{"formula": "Mg₁₅CrS₁₆", "sg": "I4/mmm, #139", "case": "(1 0 3) face", "xc": "r2SCAN", "surface energy [J/m²]": 0.66}
{"formula": "Zr₄GaC₂", "sg": "Cmcm, #63", "case": "(0 2 3) face", "xc": "PBEsol", "surface energy [J/m²]": 2.04}
{"formula": "half-Heusler ScRhTe", "case": "(1 1 0) face", "xc": "r2SCAN", "surface energy [J/m²]": 1.08}
{"formula": "Ti3VMo", "sg": "P21/m", "case": "(301) surface", "xc": "r2SCAN", "surface energy [J/m²]": 2.28}
{"formula": "forsterite (Mg₂SiO₄)", "case": "(1 0 0) face", "xc": "r2SCAN", "surface energy [J/m²]": 1.20}
{"formula": "Nb3SiTe6", "sg": "Pnma", "case": "(010) surface", "xc": "r2SCAN+D4", "surface energy [J/m²]": 0.15}
{"formula": "Ag₃SeF₂", "sg": "P2₁/c, #14", "case": "(1 2 1̄) face", "xc": "r2SCAN+rVV10", "remark": "perhaps lowered by a distortion", "surface energy [J/m²]": 0.49}
{"formula": "Ni₈Si", "sg": "I4/mmm, #139", "case": "(2 1 1) face", "xc": "PBEsol", "surface energy [J/m²]": 2.58}
{"formula": "Hf₂CuSi₄", "sg": "Cmcm, #63", "case": "(0 6 1) face", "xc": "PBEsol", "surface energy [J/m²]": 1.88}
{"formula": "Hf15NbC8N8", "sg": "P1", "case": "(101) surface", "xc": "r2SCAN", "surface energy [J/m²]": 2.64}
{"formula": "SrZn₃Ga", "sg": "I4mm, #107", "case": "(1 1 0) face", "xc": "r2SCAN", "surface energy [J/m²]": 0.90}
{"formula": "TaNi₅", "sg": "Cmmm, #65", "case": "(1 3 1) face, nonmagnetic calculation", "xc": "r2SCAN", "surface energy [J/m²]": 2.37}